Compound & Symmetry & System & Theory & Result \\
\hline
cubic Ta₃GaC & Pm-3m & spin-restricted & r²SCAN & density 13.41 g/cm3; cohesive energy (E_coh) 6.94 eV per atom; density of states at the Fermi level 1.63 per eV per atom \\
tetragonal Bi₃ThO₄F₅ & P4 & - & r²SCAN & calculated electronic band gap 3.5 eV \\
cubic CaLaMgAg & F-43m & - & r²SCAN & E_form -0.2 eV per atom \\
tetragonal Ag₂AuIn₄Pb₂ & I4/mmm & - & r²SCAN & elastic shear modulus 12 GPa; modulus of elasticity in tension 34 GPa \\